Simulation summary

CsRh48Te8 (P2/m); r²SCAN+rVV10; G 40 GPa; Young modulus 95 GPa
FrTh2As3 (P63/mmc); r²SCAN+rVV10; G 26 GPa; Young modulus 67 GPa
RbZr4Cl5 (P21/m); r²SCAN+rVV10; G 9 GPa; Young modulus 23 GPa
Sn3O4 (Pca21); r²SCAN+rVV10; G 26 GPa; Young modulus 62 GPa
CsPd2Sb2 (C2/m); DFT-r2SCAN; G 14 GPa; Young modulus 35 GPa
SiSF2 (Amm2); r²SCAN+rVV10; G 13 GPa; Young modulus 32 GPa
AgZnGaTe3 (C2221); r²SCAN+rVV10; G 20 GPa; Young modulus 53 GPa
Ba2NiPt2 (P-3m1); DFT-r2SCAN; G 11 GPa; Young modulus 29 GPa
Lu6Zr13N20 (I4/m); DFT-r2SCAN; G 160 GPa; Young modulus 389 GPa
MgTi2O3 (R-3m); DFT-r2SCAN; G 175 GPa; Young modulus 416 GPa
La3AlO (Pm-3m); r²SCAN+rVV10; G 42 GPa; Young modulus 106 GPa
Bi2MgTe4 (Fd-3m); r²SCAN+rVV10; G 11 GPa; Young modulus 31 GPa
CsAuTlIn3 (P4/mmm); r²SCAN+rVV10; G 12 GPa; Young modulus 30 GPa
Zn5S3F4 (P-4m2); r²SCAN+rVV10; G 18 GPa; Young modulus 50 GPa
WTcIr2 (P4/mmm); DFT-r2SCAN; G 218 GPa; Young modulus 543 GPa
CoAl3Si2O10 (Pca21); DFT-r2SCAN; G 93 GPa; Young modulus 238 GPa
Ag3Mg2AsO6 (P63/mcm); DFT-r2SCAN; G 46 GPa; Young modulus 125 GPa
CsBa4O4 (I4/m); DFT-r2SCAN; G 23 GPa; Young modulus 59 GPa
YNb3Se6 (P6322); DFT-r2SCAN; G 48 GPa; Young modulus 119 GPa
Cs2ZrSnTe4 (P2/m); r²SCAN+rVV10; G 19 GPa; Young modulus 46 GPa
LiMg2Pt (Fm-3m); DFT-r2SCAN; G 38 GPa; Young modulus 97 GPa
WPtSi4 (Cmce); DFT-r2SCAN; G 91 GPa; Young modulus 230 GPa
Li3GaC3 (P-3m1); r²SCAN+rVV10; G 49 GPa; Young modulus 116 GPa
Gd8Lu4Al17Si3O45N3 (P1); DFT-r2SCAN; G 111 GPa; Young modulus 279 GPa
VIO5 (P21); r²SCAN+rVV10; G 23 GPa; Young modulus 55 GPa
HgZn2Si3As6 (Fdd2); DFT-r2SCAN; G 44 GPa; Young modulus 110 GPa
Pt7Zn (Fm-3m); DFT-r2SCAN; G 67 GPa; Young modulus 185 GPa
V4O9 (C2/m); r²SCAN+U; G 35 GPa; Young modulus 92 GPa
Rb2Sc2Te3S (R3m); r²SCAN+rVV10; G 23 GPa; Young modulus 58 GPa
NaMg2GaTe4 (Pnma); r²SCAN+rVV10; G 9 GPa; Young modulus 22 GPa
CsY6Si8 (Immm); DFT-r2SCAN; G 43 GPa; Young modulus 103 GPa
CoNi2OsRhIr2Pt3 (P4mm); DFT-PBEsol; G 151 GPa; Young modulus 387 GPa